1. wurtzite GaN, defect pair of the N self-interstitial and substitutional B on the Ga site, charge +2, Cs symmetry, local vibrational mode: the 2nd highest of 11: r2SCAN harmonic vibrational frequency shift on substituting ¹⁰B for the defect's ¹¹B 36.5 cm^-1
2. diamond-cubic Ge, defect pair of a S substitutional and an As substitutional, at the measured lattice, charge +1, C3v symmetry, local vibrational mode: the only one, 2-fold degenerate: r2SCAN harmonic isotope shift for ³²S → ³⁴S at the S atom of the defect -5.8 cm^-1